Calculated properties

Compound & Symmetry & Method & Remark & Formation energy from the elements [eV per atom] & measured \\
\hline
LaPtAl3 & No. 107 & vdW-DF3-opt1 & - & -0.86 & - \\
Cu2HgSiSe2Te2 & Fmm2 & mBEEF & - & -0.22 & - \\
ScSb3S6 & No. 148 & GGA-PBEsol & - & -0.65 & - \\
MoIrZn & No. 99 & MS1 & - & -0.20 & - \\
CaLaPdAu & Amm2 & PBEsol+SOC & doubtful: it includes the strain energy of another functional's geometry & -0.76 & - \\
LaAlSeS & No. 6 & HSE & - & -1.56 & - \\
scandium monoselenide & No. 194 & GGA-PBEsol & - & -1.72 & - \\
NaAgH3 & No. 139 & GGA-PBEsol & - & -0.02 & - \\
Y3ScIr4 & No. 123 & vdW-DF3-opt2 & - & -0.89 & - \\
WTi2C3 & Cm & GGA-PBEsol & - & -0.20 & - \\
YGaTe2 & No. 38 & PET-MAD-S 1.6 (machine-learned potential) & - & -1.12 & - \\
Al2In2PAsSb2 & Fmm2 & LDA & - & -0.22 & - \\
Ca2Pd3In & No. 166 & r2SCAN+D3(BJ)-ATM & - & -0.76 & - \\
ScPt2Ga & P4/mmm & TM & - & -0.92 & - \\
Ta2V3Co & R-3m & BEEF-vdW & - & -0.17 & - \\
silver antimony sulfide & No. 62 & BLYP & doubtful: it includes the strain energy of another functional's geometry & -0.11 & AgSbS2 (phase not stated): formation enthalpy = -103 kJ/mol (298 K, EMF) \\
ordered LaAu2Zn0.5Cd1.5 & No. 21 & MACE-MPA-0 (machine-learned potential) & - & -0.54 & - \\
Pb2Si3C3 & Pm & PET-OMat-S (machine-learned potential) & - & 0.36 & - \\
Li2CdSiSe2STe & Cm & GGA-PBEsol & - & -0.76 & - \\
magnesium indium sulfide & No. 82 & LDA & - & -0.92 & - \\
NaScSe2 & No. 166 & AM05 & - & -1.65 & - \\
Sr2CuAgAl4Si2 & No. 5 & HSE & - & -0.32 & - \\
CaLi2SiSTe3 & Cm & PET-OMat-S (machine-learned potential) & - & -0.92 & - \\
CaCu2InS4 & No. 121 & HSE & - & -0.83 & - \\